Calculated properties

[GGA-PBE] InScO3 in R32, on the lattice of InGaO3: computed minimum direct energy gap = 3.365 eV
[DFT-LDA] boron antimonide, atomically thin sheet (remark: without LO-TO splitting): ω_max(Γ) = 733 cm-1
[MACE-MPA-0 (machine-learned potential)] Cd2GeSiO6 in R3 (remark: without LO-TO splitting): ω_max(Γ) = 699 cm-1
[GGA-PBE] GaScN2 in P3m1: cell volume per atom = 13 A^3/atom
[r2SCAN meta-GGA] GeSi2N4 in P21/m, +2% equibiaxial strain in (001): harmonic average of the effective mass of holes over crystal directions = 1.074 mₑ
[GGA-PBE] WReO6, atomically thin sheet, +4.8% equibiaxial in-plane strain: energy relative to the unstrained structure = 75.88 meV atom⁻¹, avg. in-plane σ_2D (tension > 0) = 12.91 N/m
[GGA-PBE] Bi2Te in P-3m1, +0.75% biaxial strain in the (0001) plane: energy relative to the unstrained structure = 0.583 meV atom⁻¹, mean in-plane normal stress in the tension-positive convention = 0.266 GPa
[GGA-PBEsol] As3Sb in Pm, +1.6% uniaxial deformation along [001], cell otherwise fixed: computed electronic band gap = 0.0 eV